Computed values

formula  space group  case  theory  remark  A_iso(⁶⁹Ga) [MHz]  Ga-69 dipolar hyperfine constant A_dip (A∥ = A_iso + 2A_dip) [MHz]
wurtzite gallium nitride  P6_3mc, #186  interstitial Be complexed with a Fe-on-Ga substitution, charge +1, spin 2, about Cs symmetry, nucleus: Ga with 4 N at 1.94 to 1.95 Å, 2.9 Å from the atom with the most spin  r2SCAN on HSE06 geometries  the isotropic part lacks core polarization; in a test radical the isotropic part was over 25% off the all-electron value  7.41  0.88